Calculated properties

- Y_Hf–V_O pair at the 180° domain wall lying in the (100) plane of the polar o-phase (Pca2₁) of HfO$_{2}$, with the tetragonal pattern reversed and the polar layers in register, charge +1, defect at (0, 0, 0) and (-0.25, -0.25, 0.25) of the non-polar parent's cell, 3-fold O site, one defect per 51 Å² of wall, wall moving with oxygen crossing the cation plane: r2SCAN+rVV10 (remark: not checked against measurements) clean-wall barrier for an equal wall area 0.097 eV
- La_Hf–V_O pair at the 180° domain wall lying in the (100) plane of the polar o-phase (Pca2₁) of HfO$_{2}$, with the tetragonal pattern kept and the polar layers in register, charge +1, defect at (0, 0, 0) and (0.25, -0.25, -0.25) of the non-polar parent's cell, 3-fold O site, one defect per 51 Å² of wall, wall moving with oxygen staying in its cation tetrahedron: LDA on r2SCAN+rVV10 geometries (remark: not checked against measurements; depends on the cell's width) clean-wall barrier for an equal wall area 0.316 eV